First-principles data

| Crystal | System | Theory | d_P–Mg (6 nearest Mg) [angstrom] | P–Mg bond-stretching stiffness for each of the 6 Mg atoms closest to P [eV/Å²] |
|---|---|---|---|---|
| MgO | P_O, charge -1 | DFT (r2SCAN) | 2.26 | 10.2 |